{"formula": "orthorhombic ZnCu3Ca3", "sg": "Cmcm", "xc": "r2SCAN", "optical reflectivity R at 450 nm [%]": 60, "optical reflectivity R at 550 nm [%]": 75, "optical reflectivity R at 633 nm [%]": 77, "optical reflectivity R at 650 nm [%]": 77}